DFT results

Compound & Case & Method & Remark & Result \\
\hline
SiO2 on 4H-SiC(11-20) & C atom (bonded to 2 C at 1.64 to 1.65 Å and 1 Si at 1.82 Å; 0.7 Å from the defect's centre; 1.2 Å into the 4H-SiC from the interface) at a Si vacancy (charge -2; 0.7 Å into the 4H-SiC from the interface) in a stack & PBEsol ΔSCF on HSE06 geometries & atoms' shifts narrowly missed their lab check; one small model of the interface; atoms move off their sites; not converged with the cell's size & C 1s chemical shift relative to the same atom in the absence of the defect -1.06 eV; C 1s initial-state shift referenced to the same atom without the defect -0.58 eV; core-hole screening contribution to the C 1s shift with respect to the same atom in the absence of the defect -0.48 eV \\
β-Si$_{3}$N$_{4}$(0001) slab terminated by 6.0 OH and 6.0 NH per square nanometer of surface & C atom (in C11H24N3Zr; bonded to H, 2 C and Zr; one of 5 alike) of reacted ZrCp(NMe2)3 (turned into C11H24N3Zr (with H from the slab, on O)), surface coverage 0.67 nm⁻² & PBEsol ΔSCF on r²SCAN+rVV10 geometries & not checked against measurements; the surface is metastable, as it has a lower form; other products may be lower & C 1s CLS vs. gaseous ZrCp(NMe2)3 (C bonded to H, 2 C and Zr) -0.05 eV \\
H-terminated Si$_{0.5}$Ge$_{0.5}$(100)-(2×1) (one H per dimer atom) & C atom (in C6H18AlN3; bonded to 3 H and N; C-N 1.46 Å; one of 4 alike) of reacted Al(NMe2)3 (inserted into a surface Ge-Si bond), surface coverage 0.82 nm⁻² & r²SCAN ΔSCF on r²SCAN+rVV10 geometries & not checked against measurements; one random arrangement of the alloy; other products may be lower & shift in carbon 1s binding energy from that of C bonded to 3 H and N in vapor-phase tris(dimethylamino)aluminum (TDMAA) -1.30 eV; initial-state part of the C 1s shift (relative to C bonded to 3 H and N in gaseous Al(NMe2)3) 0.21 eV; final-state (screening) part of the C 1s shift (relative to C bonded to 3 H and N in gaseous Al(NMe2)3) -1.51 eV \\
monoclinic HfO$_{2}$(001) after fluorination, with 7.6 F atoms/nm² in bridge sites & C atom (bonded to 3 H and N; one of 6 alike) of intact adsorbed HfCp(NMe2)3, surface coverage 0.95 nm⁻² & HSE06 ΔSCF on r²SCAN+rVV10 geometries & not checked against measurements; one of several forms of this termination; the surface is metastable, as it has a lower form & XPS C 1s chemical shift referenced to C bonded to 3 H and one N in gaseous tris(dimethylamido)cyclopentadienylhafnium -0.03 eV \\
hydroxylated rutile SnO$_{2}$(110) with surface densities of 4.7 terminal and 4.7 bridging OH per nm² & C atom (in C2H8NOSn; bonded to 3 H and N; one of 2 alike) of the adsorbed product of the step (O)2Sn(NMe2)2* + H2O → (O)2Sn(NMe2)(OH)* + HNMe2 (earlier: Sn(NMe2)4 binds at O-H and loses NMe2 as HNMe2, then the grafted group loses NMe2 as HNMe2 to another O-H), surface coverage 0.78 nm⁻² & r²SCAN ΔSCF on r²SCAN+rVV10 geometries & not checked against measurements; one NMe2 had taken a further hydrogen beforehand, which the equation doesn't show; the product may have lower forms & C 1s CLS w.r.t. C coordinated to 3 H and 1 N in a free Sn(NMe2)4 molecule 0.33 eV; initial-state component of the C 1s chemical shift with respect to C with one N and 3 H neighbours in tetrakis(dimethylamido)tin(IV) vapour 1.09 eV; screening contribution to the C 1s binding-energy shift relative to C bonded to 3 H and N in tetrakis(dimethylamido)tin vapour -0.76 eV \\
bare (110)-oriented tungsten surface & C atom (bonded to 3 H and C; one of 2 alike) of intact adsorbed AlMe2(OiPr), surface coverage 0.88 nm⁻² & r²SCAN ΔSCF on r²SCAN+rVV10 geometries & not checked against measurements; at best metastable, as a reacted form is lower & core-level C 1s binding-energy shift (relative to C bonded to 3 H and C in gaseous AlMe2(OiPr), after adding the adsorbate-free surface's work function) -0.61 eV; initial-state part of the C 1s shift (relative to C bonded to 3 H and C in gaseous AlMe2(OiPr), after adding the adsorbate-free surface's work function) 1.27 eV; final-state (screening) part of the C 1s shift (relative to C bonded to 3 H and C in gaseous AlMe2(OiPr), after adding the adsorbate-free surface's work function) -1.88 eV \\
a-SiO$_{2}$ with 2.1 OSiMe3/nm² and 2.1 OH/nm² & C atom (in C5H9N2, which has no bond to the surface; bonded to 3 H and N; C-N 1.45 Å) of reacted 1,3-dimethylimidazol-2-ylidene (turned into C5H9N2 (with H from the slab, with no bond to the surface)), surface coverage 0.69 nm⁻² & HSE06 ΔSCF on r²SCAN+rVV10 geometries & not checked against measurements; one small patch, and a learned potential made the glass; the surface is metastable, as it has a lower form; other products may be lower & core-level C 1s binding-energy shift (relative to C bonded to 3 H and N in gaseous IMe) 0.62 eV \\
bare (111)-oriented copper surface & C atom (bonded to 2 H, N and C) of intact adsorbed AlH3(NEtMe2), surface coverage 1.14 nm⁻² & RPBE ΔSCF on r²SCAN+rVV10 geometries & not checked against measurements; at best metastable, as a reacted form is lower; the hole is probably overscreened in this small cell & core-level C 1s binding-energy shift (relative to C bonded to 2 H, N and C in gaseous AlH3(NEtMe2), after adding the adsorbate-free surface's work function) -1.09 eV \\